Computed values

| crystal | space group | method | net magnetic moment μ [Bohr magnetons per atom] |
|---|---|---|---|
| tetragonal Sn₂GeO₆ | #136 | r2SCAN+rVV10 | 0.0 |
| KCdGeAs2 | P-1 | r2SCAN meta-GGA | 0.0 |
| rhombohedral HgBa₂O₃ | #166 | HSE06 hybrid DFT | 0.0 |
| tetradymite Bi₂Te₂S | - | r2SCAN+D4 | 0.0 |